Simulation summary

r2SCAN gives Sr3CaTa2O9 (P21/c, monoclinic) a mean electron mass of 1.10 m_e. HSE06 gives RbAg2ReCl8 (P-1, triclinic) a calculated gap of one spin of 2.85 eV. r2SCAN+rVV10 gives EuYbHg2Bi4 (I4mm, tetragonal) a plasma frequency of 2.80 eV, a rms Fermi velocity of 4.28 ×10⁵ m/s, a resistivity times mean free path of 30.0 ×10⁻¹⁶ Ω m², a lowest plasma frequency of 2.07 eV, a highest plasma frequency of 3.10 eV and a resistivity times mean free path along best axis of 26.0 ×10⁻¹⁶ Ω m². r2SCAN predicts that ScRhCuSi2 (I-4m2) has a resistivity times mean free path along worst axis of 14.0 ×10⁻¹⁶ Ω m². r2SCAN gives Ca4Al6O12S (I-43m, cubic) a mean Bader basin volume (Ca) of 14.2 Å³, a mean Bader basin volume (Al) of 3.5 Å³, a mean Bader basin volume (O) of 19.8 Å³ and a mean Bader basin volume (S) of 51.1 Å³. r2SCAN+rVV10 gives Rb2TlRuCl6 (I4/m) a nearest neighbours (Ru–Cl) of 2.35 Å, a nearest neighbours (Tl–Cl) of 2.99 Å and a nearest neighbours (Rb–Cl) of 3.33 Å. r2SCAN shifted to the HSE06 gap predicts that Hf2ON2 (P1, triclinic) has an onset of direct absorption at 1 per μm of 3.64 eV, a calculated onset above band gap of 0.57 eV, an onset of direct absorption at 10 per μm of 4.18 eV, a direct absorption at 589 nm of 0.00 per μm and an efficiency of an ideal solar cell 0.5 μm thick by direct absorption of 1.3 %. r2SCAN+rVV10 predicts that C2H9ClFeN3O3S (P-1, triclinic) has a hole mass (at 10° from b) of 3.9 m_e, a hole mass (at 15° from the normal to the bc plane) of 19 m_e and a hole mass (at 3° from the normal to the ab plane) of 40 m_e. r2SCAN gives Dy2Co12P7 (P-6) a mean Bader basin volume (Dy) of 13.9 Å³, a mean Bader basin volume (Co) of 10.3 Å³ and a mean Bader basin volume (P) of 13.8 Å³. r2SCAN gives AuSc4TeSe2 (P2/m, monoclinic) a mean Bader charge (Au) of -1.98 e, a mean Bader charge (Sc) of 1.60 e, a mean Bader charge (Te) of -1.40 e and a mean Bader charge (Se) of -1.52 e. r2SCAN+rVV10 predicts that Pb6Se5 (C2/m) has a states at the Fermi level of 0.079 per eV per atom. r2SCAN+rVV10 gives SrLaSeS (R3m, rhombohedral) a permittivity at 633 nm (ε1) of 1.3 and a permittivity at 633 nm (ε2) of 2.8. r2SCAN gives V6MoRh (Cmmm, orthorhombic) a field gradient Vzz (Mo) of 7.64 ×10²¹ V/m², a field gradient's asymmetry (Mo) of 0.30, a quadrupole coupling size (Mo) of 4.06 MHz, a highest NQR line (Mo) of 1.20 MHz, a field gradient Vzz (Rh) of -1.54 ×10²¹ V/m² and a field gradient's asymmetry (Rh) of 0.24. r2SCAN predicts that Sr3Ag4In4 (Immm, orthorhombic) has a unscreened plasma energy of free electrons of 4.58 eV, a least unscreened plasma energy over polarisations of 3.55 eV, a lowest plasmon of 10.12 eV, a plasmonic quality −ε1/ε2 at 633 nm of 1.7, a sunlight absorbed by an opaque piece of 28 % and a daylight through a 10 nm film of 49 %. r2SCAN gives NaPdPS4 (I4/mcm) a bulk modulus of 23 GPa. r2SCAN gives Fe2Ni5Rh4 (C2/m) a field gradient Vzz (Fe) of -0.43 ×10²¹ V/m² and a field gradient's asymmetry (Fe) of 0.97. r2SCAN+rVV10 shifted to the HSE06 gap gives Pr2H2I3Br (P3m1, trigonal) (remark: 4f levels left out) an onset of direct absorption at 1 per μm of 4.03 eV, a calculated onset above band gap of 0.19 eV, an onset of direct absorption at 10 per μm of 4.11 eV, a direct absorption at 589 nm of 0.00 per μm and an efficiency of an ideal solar cell 0.5 μm thick by direct absorption of 0.0 %. r2SCAN+U gives CuFeP2O7 (P1, triclinic) a field gradient Vzz (Cu) of -12.5 ×10²¹ V/m², a field gradient's asymmetry (Cu) of 0.55, a quadrupole coupling size (Cu) of 66.7 MHz, a highest NQR line (Cu) of 35.0 MHz, a field gradient Vzz (Fe) of 10.5 ×10²¹ V/m² and a field gradient's asymmetry (Fe) of 0.82. r2SCAN gives Rh6Ga2B (Fm-3m, cubic) (remark: metallic, and in good metals electrons carry most of the heat) a bulk over shear modulus of 2.63, a longitudinal sound speed of 5.72 km/s, a transverse sound speed of 2.87 km/s, a mean sound speed of 3.22 km/s, a Debye temperature of 405 K and a minimum lattice thermal conductivity of 1.1 W/(m K). r2SCAN predicts that CaCuScTeSe2 (Cmcm, orthorhombic) has a hole mass (along a) of 0.19 m_e and a hole mass (along c) of 0.81 m_e. HSE06 predicts that Co2Ni (P-3m1, trigonal) has a calculated band gap of 0.00 eV. r2SCAN predicts that Mg6PdZn5 (P2/m) has a colour CIELAB (L*) of 93, a colour CIELAB (a*) of 1, a colour CIELAB (b*) of 2 and a colour CIELAB (C*) of 2. r2SCAN shifted to the HSE06 gap+SOC predicts that KBiTe2 (R-3m, rhombohedral) has a refractive index at long wavelengths of 3.64, an electronic permittivity of 13.3, a refractive index at 589 nm of 3.94, a birefringence at long wavelengths of 0.691, a birefringence at 589 nm of 0.126 and an onset of direct absorption at 1 per μm of 1.03 eV. r2SCAN gives Mg6Cu2Zn (Immm, orthorhombic) a states at the Fermi level per eV per atom of its element (Cu 3d) of 0.047 and a states at the Fermi level per eV per atom of its element (Zn 3d) of 0.004. r2SCAN gives Hf3Zr4 (P63/m, hexagonal) a unscreened plasma energy of free electrons of 3.64 eV, a least unscreened plasma energy over polarisations of 3.43 eV, a lowest plasmon of 9.60 eV, a plasmonic quality −ε1/ε2 at 633 nm of 0.04, a sunlight absorbed by an opaque piece of 39 % and a daylight through a 10 nm film of 16 %. r2SCAN predicts that MgPt7Sb2 (I4/mmm, tetragonal) has an interband ε2 (0.5 eV) of 47, an interband ε2 (0.75 eV) of 43, an interband ε2 (1 eV) of 41, an interband ε2 (1.25 eV) of 26, an interband ε2 (1.5 eV) of 27 and an interband ε2 (2 eV) of 25. r2SCAN predicts that La6SnBi (P4/mmm, tetragonal) has a field gradient Vzz (Sn) of -0.22 ×10²¹ V/m², a field gradient's asymmetry (Sn) of 0.00, a field gradient Vzz (Bi) of -0.62 ×10²¹ V/m², a field gradient's asymmetry (Bi) of 0.00, a quadrupole coupling size (Bi) of 6.35 MHz and a highest NQR line (Bi) of 1.06 MHz. r2SCAN gives BiInTaO6 (P42nm, tetragonal) a field gradient Vzz (Bi) of -11.7 ×10²¹ V/m², a field gradient's asymmetry (Bi) of 0.93, a quadrupole coupling size (Bi) of 119 MHz, a highest NQR line (Bi) of 18.4 MHz, a field gradient Vzz (In) of 7.25 ×10²¹ V/m² and a field gradient's asymmetry (In) of 0.09. r2SCAN+rVV10 predicts that C20H34N4O8Pd (P-1, triclinic) has a mean Bader basin volume (N) of 8.7 Å³, a mean Bader basin volume (H) of 6.3 Å³, a mean Bader basin volume (Pd) of 16.6 Å³, a mean Bader basin volume (C) of 7.7 Å³ and a mean Bader basin volume (O) of 15.4 Å³. r2SCAN+U predicts that CaNi7O12 (Im-3, cubic) has a log moment slope with log volume of 1.89 and a hydrostatic bulk modulus of 196 GPa. r2SCAN gives CaRh2Ga (P63/mmc, hexagonal) an absorption of a small sphere in water (400 to 700 nm) of 22 μm²/μm³ and an absorption of a small sphere in water (700 to 1350 nm) of 4.3 μm²/μm³. r2SCAN+rVV10 gives SrCuBi2 (P4/nmm) a mean Bader basin volume (Sr) of 19.8 Å³, a mean Bader basin volume (Cu) of 16.9 Å³ and a mean Bader basin volume (Bi) of 36.8 Å³.